DFT results

When a 2D slab of VSSe in P3m1, No. 156 (1 layer) is calculated with PBE+D3(BJ) (remark: doubtful), the E$_{f}$ is -0.72 eV/atom.

We ran SevenNet-l3i5 (machine-learned potential) on a chlorine atom occupying an oxygen lattice site (Cl$_{\mathrm{O}}$) (site 2 of 6) in MgZn$_{5}$O$_{6}$ in P3m1, No. 156 (1 in 18) and found that its ΔE$_{sub}$ is 1.61 eV.